With transition-state theory on rev-vdW-DF2//r2SCAN+rVV10, we obtain for the reaction [C4H10O3P]* + Ru(dmbd)(CO)3 → [C4H10O3P]Ru(dmbd)(CO)2* + CO (Ru(dmbd)(CO)3 = tricarbonyl(2,3-dimethylbutadiene)ruthenium) at a full inhibitor layer of butylphosphonic acid (bound by BuPO3H2 → PC4H10O3* + ½ H2; 5.4 per nm²) on Cu(111) (clean surface) (1.48 nm² cell, gas at 10 Pa) (remark: not checked against measurements; from a constrained structure, not a true saddle; the final products' energy is unknown; with estimated vibrations) a log10 of the net rate per site in s⁻¹, ignoring competing reactions (150 °C) of -69.7, a log10 of the net rate per site in s⁻¹, ignoring competing reactions (250 °C) of -57.1 and a log10 of the net rate per site in s⁻¹, ignoring competing reactions (350 °C) of -48.5.
Calculations on an isolated Cu atom adsorbed at the B-type ledge of Pt(111) (triangular microfacet geometry) with transition-state theory on r2SCAN+rVV10 with PBEsol's prefactor (remark: this method missed its lab check on barriers; the slab's magnetism may be an artefact) yield a rate per path of hopping on the terrace (25 °C) of 2e+09 s⁻¹, a rate per path of hopping on the terrace (100 °C) of 8.5e+09 s⁻¹, a rate per path of hopping on the terrace (250 °C) of 4.3e+10 s⁻¹ and a rate per path of hopping on the terrace (400 °C) of 1.1e+11 s⁻¹.
With TASK on r2SCAN geometries, we obtain for bulk GaAs (F-43m) in which 3.7% of the arsenic sites are occupied by selenium (impurity density 8.1×10²⁰ cm⁻³) (periodic array of neutral dopants, at the undoped r2SCAN lattice, no spin-orbit coupling) (remark: not checked against measurements) a shift of the valence band edge on doping (aligned at the host's cores) of -0.082 eV, a spectral weight kept by the valence band edge of 98 %, a share of the valence band edge on Se of 1.6 %, a shift of the conduction band edge on doping (aligned at the host's cores) of -0.155 eV, a spectral weight kept by the conduction band edge of 85 % and a share of the conduction band edge on Se of 4.2 %.
With B3LYP-D4/C-PCM with no outer waters, we obtain for [Fe(C₁₀H₁₂N₂O₈)(H₂O)]⁻ dissolved in water (pentagonal bipyramidal, sextet, ligand bound by 2 amine N and 4 carboxyl O; ligand, in any protonation state: ethylenediaminetetraacetate) (remark: a ligand is largely a radical, so the oxidation state is only formal) a shortest bond length from Fe to the ligand's carboxyl O of 1.985 Å, a longest bond length from Fe to the ligand's carboxyl O of 2.110 Å, a bond length from Fe to the ligand's amine N of 2.347 Å and a bond length from Fe to water of 2.218 Å.